| crystal | space group | functional | remark | bulk modulus [GPa] |
|---|---|---|---|---|
| InB4NP4 | R3m | GFN1-xTB (tight binding) | - | 138 |
| MnGe4 | Im-3m | PET-OMat-S (machine-learned potential) | - | 46 |
| Ta2HfC3 | P-3m1 | MACE-MPA-0 (machine-learned potential) | - | 280 |
| Be4Na4AsP3 | Imm2 | DFT-HSE06 | - | 53 |
| Hf5ZrC2 | C2/m | MACE-MPA-0 (machine-learned potential) | - | 118 |
| Cr2AlY6N3 | C2/m | DFT-PBEsol | not the ground state | 74 |
| Al3W8C | P422 | DFT-HSE06 | - | 266 |
| AgIr2Sc3 | Cmmm | DFT-PBEsol | - | 146 |
| Pt4SeS3 | I-42m | DFT-PBEsol | - | 140 |
| SnCdLiNaS3Se | P1 | PET-OMat-S+D3(BJ) (machine-learned potential) | - | 37 |
| Sc3Na2RbTe6 | Cm | DFT-PBEsol | - | 34 |
| CaAu2AgZn2 | P-3m1 | DFT-PBEsol | - | 77 |
| RbNa2P | Pmmn | PBEsol+D3(BJ) | - | 17 |
| Sn4CuCo | P4/mmm | DFT-PBEsol | - | 89 |
| Al4CuTa | P4/mmm | MACE-MPA-0 (machine-learned potential) | - | 113 |
| CuHg2GaS4 | I-42m | PET-OMat-S (machine-learned potential) | - | 59 |